First-principles data

formula & symmetry & case & method & remark & result \\
\hline
Cu & Fm-3m & Ge-O pair (Ge on Cu's site and interstitial O), 108-site supercell, 3.23 Å apart, sharing 3 host neighbours, O beside 6 Cu & r²SCAN & not checked against measurements; may not be converged with the k-mesh & pair binding energy (positive when binding is favorable) -0.012 eV \\
SiH2CH3 on the Si-terminated (111) facet of TiSi2 (C54 structure) after preadsorption of 10.3 CH3 per nm² & - & lateral cell area: 1.36 nm² & rev-vdW-DF2 & the surface itself rearranges; the layer rearranges into a higher form than its reference, and a lower one may exist; the layer has a lower arrangement that the search missed; may include a further rebuilding of the surface & total net Bader charge summed over the adsorbate atoms -0.10 e; adsorption-induced work function change 0.18 eV; harmonic ν_max of the adsorbate 3049 1/cm \\
subsurface interstitial F under the Si-terminated ZrSi2(021) surface & - & axes c < a < b, 1.6 F atoms/nm², most stable site 2.58 to 5.16 Å deep & RPBE on rescaled rev-vdW-DF2 geometries & the same calculation in rev-vdW-DF2 missed its lab check on pure metals & absorption energy E_abs of F referenced to HF(g) − 1/2 H2(g) (negative when exothermic) 1.92 eV; relative energy vs. surface F 3.07 eV \\
initially clean Ir(100) after adsorption of 10.2 F atoms per nm² & - & A = 1.18 nm² per surface cell & r²SCAN+rVV10 & this method missed its lab check on level shifts & electronic work function 6.73 eV; work function change relative to the unmodified surface 1.00 eV \\
SiGe (F-43m) with O on 3.12% of the Ge sites (7.3×10²⁰ cm⁻³) & - & ordered alloy, periodic array of neutral dopants, at the undoped r2SCAN lattice, site symmetry mm2, no spin-orbit coupling & LAK on r²SCAN geometries & not checked against measurements & shift of the valence band maximum on doping, referenced to the host atomic cores -0.096 eV; spectral weight retained by the valence band edge 79 %; O character of the VBM 1.0 %; CBM shift upon doping, with host-core alignment -0.041 eV; Bloch character retained by the conduction band edge 69 %; fraction of the conduction band edge state on oxygen 2.9 % \\
reaction SiH3CH3* → SiH2CH3* + H* on Ni/Si-terminated NiSi(111) precovered with 1.9 (Cp) per nm² & - & lateral cell area: 1.54 nm² & harmonic transition-state theory on r²SCAN+rVV10//rev-vdW-DF2 & the same calculation in rev-vdW-DF2 missed its lab check on clean surfaces' barriers; any barrier to entering the layer is left out & log10 γ (reaction probability per gas-phase collision with the surface, no blocking by the layer, 300 °C) -1.4 \\
short-circuited Ag/PbTiO3/Ag heterostructure (tetragonal P4mm film, all layers (001)-oriented) & - & 16 cation planes, TiO2/PbO terminated (bottom/top), fcc Ag electrodes strained to the film, abrupt monodomain model, P pointing toward the top interface, planes counted from the interface P points away from & r²SCAN+rVV10 & not checked against measurements; the electrode is strained by up to 5.0% & out-of-plane polar displacement of cations relative to anions in cation layer 13 0.28 Å; out-of-plane polar displacement of cations relative to anions in cation layer 14 0.37 Å; out-of-plane polar displacement of cations relative to anions in cation layer 15 0.28 Å; out-of-plane polar displacement of cations relative to anions in cation layer 16 0.38 Å \\
isolated Co adatom on Ti(0001) under 1.5% biaxial compressive strain & - & - & transition-state theory on r²SCAN+rVV10 with PBEsol's prefactor & not checked against measurements; functionals disagree on its spin & adatom hop rate per path along the easy diffusion direction at 25 °C 1.2e+11 s⁻¹ \\
aqueous oxidation of the Si-As bond of SiH2(OH)-AsH2 (a cluster model of arsenic-doped silicon) by H2O2 with F⁻ & - & 3 more explicit waters, c(etchant) = 1 mol/L, etchant preassembled, oxidation in multiple steps & LC-ωPBE-D3(BJ)/SMD//B3LYP-D4 & this method missed its lab check; the change with temperature is unreliable & log10(k_Eyring/s⁻¹) per bond at 80 °C with 1 mol/L pre-associated etchant -3.3 \\
1st TS of Cd-Te scission in CdTe wet etching (etchant HBr, water solvent, cluster model Cd(OH)(H2O)2-TeH) & - & 3 further explicit waters, etchant at 1 mol/L, its parts already together, a path on which the metal first binds the new group; at this point: Cd-Br forms & B3LYP-D4/C-PCM & - & Cd–Te(leaving group) distance 2.716 Å; magnitude of the imaginary wavenumber 34 1/cm; incipient Cd–Br bond length 3.718 Å; bond angle between the attacking and departing groups 95 degrees \\
aqueous cleavage of the Si-H bond of SiH-H on an edge of a ten-atom cage cut from silicon and capped with H, as on a (100) face (a cluster model of silicon) by HF2⁻ with NH4⁺ & - & associative reaction path, 1 M etchant as a preformed complex, 3 added explicit waters & LC-ωPBE-D3(BJ)/SMD//B3LYP-D4 & this method missed its lab check; the change with temperature is unreliable & log10(k_Eyring/s⁻¹) per bond at 80 °C with 1 mol/L pre-associated etchant -1.7 \\
lateral Zn transport along the coincidence interface of the (111) face of Cu with the Si-terminated (111) face of 3C-SiC & - & periodic interface cell with 13:9 surface cells, 13.9° between the lattices, SiC strain -1.4% × -1.4% & r²SCAN & this method missed its lab check; an idealized interface & vacancy-mediated migration barrier of substitutional Zn on Cu sites along [-101], as an Zn–vacancy pair 0.72 eV; vacancy-mediated migration barrier of substitutional Zn on Cu sites along [1-21], as an Zn–vacancy pair 0.72 eV \\